Crystal & Space group & System & Method & Remark & Electron work function [eV] & measured \\
\hline
Hf$_3$Te$_2$ & I4/mmm & free-standing 2D crystal, 1L & LDA & - & 4.24 & - \\
In$_5$Hf$_2$ & - & (100)-oriented film, around 10 Å in thickness & LDA & - & 4.04 & - \\
AuPd$_3$Sb$_8$(0001) surface & R$\bar{3}$ & 7.5 Å thin film & PBEsol & - & 4.57 & - \\
HfNbCSn & - & (10$\bar{1}$0)-oriented film, thickness ~8 Å, Pb replacing the outermost Sn atoms & LDA & - & 3.87 & - \\
Pt$_2$MoSi$_2$Ge & - & (010)-oriented film, slab thickness of about 9 Å, indexed in the ordered cell, Si atoms nearest the surface replaced with Sn & HSE12s & - & 4.45 & - \\
hexagonal close-packed Ba(0001) surface & - & 3.6 Å thin film & r²SCAN+D3(BJ) & doubtful & 2.14 & Ba (Im-3m): work function = 2.5 eV (approximate value, photoelectric) \\
PdRh$_2$Mg$_6$(0001) surface & P$\bar{3}$m1 & 16.9 Å thin film & MS-B86bl & - & 3.10 & - \\
GaPtMg$_2$Sr(100) surface & I4mm & 4.4 Å thin film & r²SCAN+SOC & - & 2.78 & - \\
Rh4Ni & Immm & (001) surface, 13.2 Å film & r²SCAN & - & 4.79 & - \\
Rh$_2$YB$_2$C & - & (100)-oriented film, thickness ~8 Å, Ir replacing the outermost Rh atoms & r²SCAN & - & 4.60 & - \\
HfNbMnCo & F-43m & (110) surface, 8.7 Å film & optB88-vdW & doubtful & 3.97 & - \\
InCr$_2$Cl$_6$(11$\bar{2}$0) surface & P$\bar{3}$1m & 12.4 Å thin film & PBEsol & - & 5.29 & - \\
U2Co2Sn & P4/mbm & (100) surface, 10.8 Å film & r²SCAN & doubtful & 3.35 & - \\
Pt$_5$Ir$_4$(100) surface & I4/mmm & 16.5 Å thin film & r²SCAN & - & 5.13 & - \\
Cr2Pt6B & Fm-3m & (111) surface, 13.8 Å film & r²SCAN & - & 5.50 & - \\
Zr4PtAg & P4/mmm & (110) surface, 9.4 Å film & PBEsol & - & 3.86 & - \\
HfMgSb(001) surface & P4/nmm & 7.3 Å thin film & HSE12 & - & 3.95 & - \\
GaZn$_4$Pt$_5$(101) surface & P4/mmm & 5.6 Å thin film & PBEsol & - & 4.62 & - \\
Ni$_3$Pd(10$\bar{1}$0) surface & R$\bar{3}$m & 5.2 Å thin film & r²SCAN & - & 4.57 & - \\
Sc$_4$SiTe$_3$(100) surface & I4/mmm & 14.2 Å thin film & PBEsol & - & 3.53 & - \\
Mo$_2$NbSSe$_5$ & Cm & free-standing 2D crystal, 2 layers thick & rVV10 & doubtful & 5.61 & - \\
AlZr$_3$N(110) surface & Cmcm & 6.4 Å thin film & HSE06 & - & 3.39 & - \\
AlCoRuTi(110) surface & F$\bar{4}$3m & 4.2 Å thin film & r²SCAN+rVV10 & - & 4.66 & - \\
Cu3Sn & P63/mmc & (0001) surface, 4.2 Å film & LDA & - & 4.76 & - \\